Crystal & System & Theory & Remark & Core-level Ga 2p binding-energy shift (relative to its element's mean in the defect-free film) [eV] \\
\hline
gallium zinc oxide (amorphous, 2 Ga per 1 Zn) & Ga atom (neighbours O at 1.86, 1.87, 1.89 and 2.18 Å; H at 1.72 Å; nearest metal Ga at 2.87 Å; 1.72 Å from the defect) at an O vacancy holding one H (charge -1; as H on metal; the missing O was bonded to 2 Ga and 1 Zn; nearest metals Ga at 1.8 Å, Ga at 1.9 Å, Ga at 3.1 Å, Ga at 3.1 Å and Zn at 3.3 Å) & HSE06 ΔSCF on r²SCAN geometries & not checked against measurements; a learned potential made the glass; metals trap two of the electrons; without the cell's charged background, about 0.2 eV higher per unit of positive charge & 0.51 \\